Calculated properties

Task: estimate the DFT-HSE06 result for Nd2O2Se (neodymium oxyselenide) (space group P-3m1).
Answer: B (HSE06) 107 GPa, shear modulus calculated with the HSE06 hybrid functional 58 GPa and HSE06 Young's modulus 148 GPa

Task: estimate the DFT-HSE06 result for BaHo2PdO5 (space group P4/mbm).
Answer: B (HSE06) 151 GPa, shear modulus calculated with the HSE06 hybrid functional 73 GPa and HSE06 Young's modulus 188 GPa